| Formula | Symmetry | Functional | Remark | ΔEf [eV per atom] |
|---|---|---|---|---|
| Ag4PdSn | C2, monoclinic | AM05 | doubtful: it includes the strain energy of another functional's geometry | -0.11 |